{"formula": "KTlBa2Br6", "sg": "R3", "xc": "PBEsol", "formation energy from the elements [eV per atom]": -1.93}
{"formula": "Ba2CaTaS6", "sg": "C2/m", "xc": "WC", "remark": "doubtful: it includes the strain energy of another functional's geometry", "formation energy from the elements [eV per atom]": -1.78}
{"formula": "TaMn4Au", "sg": "F-43m", "xc": "MACE-MPA-0 (machine-learned potential)", "formation energy from the elements [eV per atom]": -0.05}
{"formula": "Ti3S2Se4", "sg": "P3m1", "xc": "r2SCAN+D3(BJ)", "formation energy from the elements [eV per atom]": -1.40}
{"formula": "C6F4I2", "sg": "P2_1/c", "xc": "HSE06+D3(BJ)", "remark": "doubtful: it includes the strain energy of another functional's geometry", "formation energy from the elements [eV per atom]": -0.56}
{"formula": "AuRhO2", "sg": "P6_3/mmc", "xc": "SevenNet-0 (machine-learned potential)", "formation energy from the elements [eV per atom]": -0.46}
{"formula": "La2GeBr2", "sg": "R-3m", "xc": "rVV10", "formation energy from the elements [eV per atom]": -1.67}
{"formula": "RuFeCoGa", "sg": "P-42m", "xc": "PBEsol", "formation energy from the elements [eV per atom]": -0.16}
{"formula": "Al7P4Sb3", "sg": "R3", "xc": "r2SCAN", "formation energy from the elements [eV per atom]": -0.49}
{"formula": "NbMo3S7Se", "sg": "P3m1", "xc": "r2SCAN+D3(BJ)", "formation energy from the elements [eV per atom]": -1.07}
{"formula": "Sn3Pb2Si3", "sg": "P3m1", "xc": "mBEEF", "remark": "doubtful: it includes the strain energy of another functional's geometry", "formation energy from the elements [eV per atom]": 0.29}
{"formula": "Hf2Ni4ZnGa", "sg": "P-31m", "xc": "PBEsol", "formation energy from the elements [eV per atom]": -0.54}
{"formula": "Sn2NbSe2Te4", "sg": "P3m1", "xc": "HSE06+D3(BJ)", "remark": "doubtful: it includes the strain energy of another functional's geometry", "formation energy from the elements [eV per atom]": -0.30}
{"formula": "Ta2Mo3", "sg": "I4/mmm", "xc": "PET-OMat-S (machine-learned potential)", "formation energy from the elements [eV per atom]": -0.18}
{"formula": "SrSnHf2O6", "sg": "R3", "xc": "PBEsol", "formation energy from the elements [eV per atom]": -3.01}
{"formula": "Al2TeSe", "sg": "P-3m1", "xc": "BEEF-vdW", "formation energy from the elements [eV per atom]": -0.52}
{"formula": "SrGeS3", "sg": "Pm-3m", "xc": "MACE-MPA-0 (machine-learned potential)", "formation energy from the elements [eV per atom]": -0.77}
{"formula": "Ga7NP3As3", "sg": "R3m", "xc": "HSE06", "remark": "doubtful: it includes the strain energy of another functional's geometry", "formation energy from the elements [eV per atom]": -0.35}
{"formula": "Sc3RuCoAl3Ga", "sg": "Pm", "case": "Pm atomic arrangement with 67% mixed pairs", "xc": "PBEsol", "formation energy from the elements [eV per atom]": -0.58}
{"formula": "CdNi2Br6", "sg": "P-31m", "xc": "rVV10", "formation energy from the elements [eV per atom]": -0.80}
{"formula": "LiLa2AgO2S2", "sg": "P-4m2", "xc": "vdW-DF-C09", "formation energy from the elements [eV per atom]": -2.46}
{"formula": "CsBH2F2", "sg": "P1", "xc": "HSE06", "formation energy from the elements [eV per atom]": -1.75}
{"formula": "Si24H56BiI9N4", "sg": "P-1", "xc": "HSE06", "formation energy from the elements [eV per atom]": -0.12}
{"formula": "Rb2Ga2As2O", "sg": "C2/m", "xc": "LAK", "formation energy from the elements [eV per atom]": -1.02}
{"formula": "MgCdZn2O4", "sg": "Cmmm", "xc": "RPA@r2SCAN", "formation energy from the elements [eV per atom]": -1.85}
{"formula": "NbTa5Mo6", "sg": "Immm", "xc": "r2SCAN", "formation energy from the elements [eV per atom]": -0.19}
{"formula": "Mn2FeGa", "sg": "F-43m", "xc": "PET-OMat-S (machine-learned potential)", "formation energy from the elements [eV per atom]": -0.08}
{"formula": "TlSbSeTe", "sg": "R3m", "xc": "PET-OMAD-S (machine-learned potential)", "formation energy from the elements [eV per atom]": -0.26}
{"formula": "cesium hexafluorosilicate", "sg": "Fm-3m", "xc": "mBEEF", "remark": "doubtful: it includes the strain energy of another functional's geometry", "formation energy from the elements [eV per atom]": -3.39, "experiment": "formation enthalpy -2801 kJ/mol (298 K)"}
{"formula": "HfVMo2N2", "sg": "Amm2", "xc": "MACE-MPA-0 (machine-learned potential)", "formation energy from the elements [eV per atom]": -0.69}
{"formula": "zinc silicon nitride", "sg": "P-6m2", "xc": "LDA", "formation energy from the elements [eV per atom]": -0.04}
{"formula": "GeSiO3", "sg": "P2/c", "xc": "PBEsol", "formation energy from the elements [eV per atom]": -2.15}